{"formula": "monoclinic zirconium dioxide", "sg": "#14", "case": "barium on the zirconium site, net magnetization 2 μB (q = +2), 1 μB (q = +1)", "xc": "r2SCAN", "remark": "the same atoms are lower as another defect; one charge would lose its carrier to a band; the host also self-traps holes; such energies were too low in their lab check", "vertical photoionization energy (hole release from charge +2) [eV]": 0.91}
{"formula": "HfZrO4", "sg": "Pc", "case": "Fe on Hf's site, net spin 4 μB at charge +2 and 5 μB at charge +1, in a metastable form at charge +1", "xc": "r2SCAN", "remark": "the same atoms are lower as another defect; a lower electronic state was found; the host also self-traps holes; such energies were too low in their lab check", "vertical photoionization energy (hole release from charge +2) [eV]": 1.67}
{"formula": "m-hafnia", "case": "magnesium-vacancy pair (Mg_Hf–Vac_O), on O bonded to 3 Hf at 2.08 Å on average, magnetization 0 μB per cell at charge +2 and 1 μB per cell at charge +1", "xc": "DD-r²SCAN", "remark": "one charge is never the lowest (negative U); the host also self-traps holes; such values missed their lab check", "vertical photoionization energy (hole release from charge +2) [eV]": 5.67}
{"formula": "diamond cubic silicon", "sg": "#227", "case": "antimony-fluorine pair (Sb_Si–F_i), net magnetization 0 μB (q = +2), 1 μB (q = +1)", "xc": "DD-r²SCAN", "remark": "one charge is never the lowest (negative U); the pair isn't bound at some charges; such values missed their lab check", "vertical photoionization energy (electron release from charge +1) [eV]": 0.65, "vertical emission energy if radiative (hole capture at charge +1) [eV]": 0.50}
{"formula": "α-Al2O3", "sg": "R-3c", "case": "F on O's site next to interstitial H, net spin 1 μB at charge -1 and 0 μB at charge -2, in a metastable form at charge -1", "xc": "HISS", "remark": "one charge is never the lowest (negative U); it has rearranged away from the named sites; such values missed their lab check", "vertical photoionization energy (electron release from charge -2) [eV]": 3.88, "vertical emission energy if radiative (hole capture at charge -2) [eV]": 5.57}
{"formula": "alpha-quartz silicon dioxide", "case": "phosphorus-vacancy pair (P_Si–Vac_Si), net magnetization 0 μB (q = -1), 1 μB (q = -2)", "xc": "DD-r²SCAN", "remark": "a lower electronic state was found; one charge is never the lowest (negative U); such values missed their lab check", "vertical photoionization energy (electron release from charge -2) [eV]": 8.80, "vertical emission energy if radiative (hole capture at charge -2) [eV]": 1.78}